[r2SCAN meta-GGA] AcTeF (space group P63/mmc): bulk modulus = 68 GPa
[r2SCAN meta-GGA] Sc₂Ru₃RhAl₄ (space group P4mm, no. 99): bulk modulus = 164 GPa
[r2SCAN meta-GGA] Mg3WN4 (space group Pm): bulk modulus = 133 GPa
[r2SCAN meta-GGA] PbBe3Al2O7 (space group P63mc): bulk modulus = 189 GPa
[r2SCAN meta-GGA] Y₅Ta₂O₁₂ (space group C2/m, no. 12): bulk modulus = 165 GPa
[r2SCAN+rVV10] Ca₃GeI₂ (space group C2/m, no. 12): bulk modulus = 27 GPa
[r2SCAN+U] CuTcO₄ (space group I4₁/a, no. 88): bulk modulus = 33 GPa
[r2SCAN meta-GGA] LaAgO₃ (space group Pnma, no. 62): bulk modulus = 107 GPa
[r2SCAN meta-GGA] SrGa₂Se₄ (strontium selenogallate) (space group Fddd, no. 70): bulk modulus = 36 GPa
[r2SCAN meta-GGA] PbGd₁₅O₂₄ (space group R3̄, no. 148): bulk modulus = 139 GPa
[r2SCAN+U] LiZn₅Ni₂₄O₃₀ (space group C2/m, no. 12): bulk modulus = 205 GPa
[r2SCAN+rVV10] Ac3MgIr (space group R3m): bulk modulus = 45 GPa